{"compound": "BaMg2Ga6", "space_group": "Immm", "system": "(100) surface, 6.5 Å film", "method": "r2SCAN", "E_vac − EF [eV]": 3.72}
{"compound": "Ba₃AuAg₃", "system": "film, in (100) orientation,, about 11 Å thick, orientation given in the ordered crystal's axes, with cadmium in place of the outermost silver", "method": "HISS+SOC", "remark": "doubtful: this k-mesh is coarse for a metal", "E_vac − EF [eV]": 2.52}
{"compound": "Fe₅Rh", "space_group": "No. 12", "system": "(1 0 0) surface, 17.2 Å thick layer", "method": "PBEsol", "E_vac − EF [eV]": 4.03}
{"compound": "VNi₂Zn", "space_group": "No. 123", "system": "(1 1 0) surface, 5.4 Å thick layer", "method": "HSE06", "E_vac − EF [eV]": 4.35}
{"compound": "Mo2AsS2", "space_group": "P21/m", "system": "(010) surface, 7.9 Å film", "method": "r²SCAN+rVV10", "E_vac − EF [eV]": 4.62}
{"compound": "TiSnTaS₆", "space_group": "No. 8", "system": "free-standing 2D crystal, number of layers: 1", "method": "rev-vdW-DF2", "remark": "doubtful", "E_vac − EF [eV]": 5.82}
{"compound": "Y3Al", "space_group": "Pm-3m", "system": "(111) surface, 8.2 Å film", "method": "r2SCAN", "E_vac − EF [eV]": 3.52}
{"compound": "Zr₃C₂N", "space_group": "No. 164", "system": "(101̄0) surface, 11.4 Å thick layer", "method": "r²SCAN+SOC", "E_vac − EF [eV]": 4.11}
{"compound": "Co₃PtNi₂", "space_group": "No. 12", "system": "(1 1 0) surface, 9.7 Å thick layer", "method": "HSE06", "E_vac − EF [eV]": 4.48}
{"compound": "YPd₂Ge₂", "space_group": "No. 139", "system": "(1 0 0) surface, 6.3 Å thick layer", "method": "r2SCAN", "E_vac − EF [eV]": 4.26}
{"compound": "BaMnRhP₂", "space_group": "No. 119", "system": "(1 0 0) surface, 3.9 Å thick layer", "method": "PBEsol", "E_vac − EF [eV]": 4.34}
{"compound": "AuBi", "space_group": "No. 225", "system": "(1 1 0) surface, 14.4 Å thick layer", "method": "PBEsol", "E_vac − EF [eV]": 4.45}
{"compound": "HfSnS₂Te₂", "space_group": "No. 10", "system": "free-standing 2D crystal, 2 layers thick", "method": "rev-vdW-DF2", "remark": "doubtful", "E_vac − EF [eV]": 5.57}
{"compound": "LaPt3Al2", "space_group": "Cmcm", "system": "(110) surface, 6.3 Å film", "method": "PBEsol", "E_vac − EF [eV]": 3.90}
{"compound": "MoPt₅", "system": "film, in (010) orientation,, ca. 12 Å thick, outermost platinum exchanged for nickel", "method": "PBEsol", "E_vac − EF [eV]": 4.64}
{"compound": "Pd₅Sn", "space_group": "No. 12", "system": "(1 1 0) surface, 10.8 Å thick layer", "method": "rev-vdW-DF2", "E_vac − EF [eV]": 4.91}
{"compound": "Ni₂AuIn", "space_group": "No. 119", "system": "(1 0 0) surface, 3.8 Å thick layer", "method": "r2SCAN", "E_vac − EF [eV]": 4.37}
{"compound": "SrMg₄", "space_group": "No. 87", "system": "(1 1 0) surface, 10.2 Å thick layer", "method": "rev-vdW-DF2", "E_vac − EF [eV]": 3.87}
{"compound": "NiCu₂Al₂", "space_group": "No. 8", "system": "(0 1 0) surface, 3.5 Å thick layer", "method": "PBEsol", "E_vac − EF [eV]": 4.30}
{"compound": "Y₃PTe₂", "space_group": "No. 164", "system": "(101̄0) surface, 14.3 Å thick layer", "method": "r2SCAN", "E_vac − EF [eV]": 3.44}
{"compound": "Au4InSi", "space_group": "P-1", "system": "(100) surface, 4.5 Å film", "method": "SG4", "E_vac − EF [eV]": 4.47}
{"compound": "Mo₂RhNi", "space_group": "No. 139", "system": "(1 0 0) surface, 3.7 Å thick layer", "method": "rMS-RPBEl", "E_vac − EF [eV]": 4.24}
{"compound": "Sc₃RhGa₃Si₂", "space_group": "No. 189", "system": "(101̄0) surface, 17.0 Å thick layer", "method": "PBEsol", "E_vac − EF [eV]": 3.58}
{"compound": "Zr₂N", "space_group": "No. 164", "system": "(101̄0) surface, 14.1 Å thick layer", "method": "HSE06", "E_vac − EF [eV]": 3.05}
{"compound": "Ge₉C", "space_group": "No. 160", "system": "(112̄0) surface, 5.8 Å thick layer", "method": "PBEsol", "E_vac − EF [eV]": 4.42}
{"compound": "SnCoGe", "space_group": "F-43m", "system": "(110) surface, 14.5 Å film", "method": "optB88-vdW", "E_vac − EF [eV]": 4.48}
{"compound": "HfNb₂Se₆", "system": "Sb atom occupying a Nb lattice site in a sheet, 1-in-6 replacement", "method": "optB88-vdW", "E_vac − EF [eV]": 5.40}
{"compound": "Sc₃RhAl₃Sn₂", "space_group": "No. 189", "system": "(101̄0) surface, 18.0 Å thick layer", "method": "r²SCAN-L", "E_vac − EF [eV]": 3.71}
{"compound": "Ta₃W₂Mo", "space_group": "No. 156", "system": "(112̄0) surface, 4.6 Å thick layer", "method": "PBEsol", "E_vac − EF [eV]": 4.69}
{"compound": "IrCu", "system": "film, in (100) orientation,, film thickness ~11 Å, {111}-oriented with respect to the parent cubic axes", "method": "TASK", "E_vac − EF [eV]": 4.82}
{"compound": "CoTi2Se4", "system": "(110) film, about 10 Å thick", "method": "PBEsol", "E_vac − EF [eV]": 4.83}
{"compound": "Ta5Co", "space_group": "C2/m", "system": "(100) surface, 19.2 Å film", "method": "PBEsol", "E_vac − EF [eV]": 4.13}